First-principles data

## Σ33(441)[1-10] STGB in an fcc iridium bicrystal
r2SCAN meta-GGA results
distance from the centre of the largest interstitial void to the nearest atomic nucleus: 2.18 angstrom